Calculated properties

We ran LDA on SrTl (space group #221) and found that its density of states N(E) averaged over approximately EF ± 0.2 eV is 0.546 states/eV per atom and its mean carrier speed at the Fermi energy is 7.781 10⁵ m/s.
We ran HSE06 on WNbFe (space group Imma) (remark: doubtful) and found that its bulk modulus B is 196 GPa.
When Al7P6Sb (space group R3m) is calculated with SOGGA11, the density of states N(E) averaged over approximately EF ± 0.4 eV is 0.063 states/eV per atom.
When Ti₃Ir₂Ga₃ (space group #189) is calculated with PBEsol, the elastic stiffness constant C33 is 287.7 GPa, the elastic stiffness constant C44 is 96.42 GPa, the Poisson's ratio (Hill) is 0.296, the aggregate compressional wave velocity VP is 5.192 km/s, the aggregate shear-wave velocity VS is 2.793 km/s and the Debye characteristic temperature from elastic data is 372.6 K.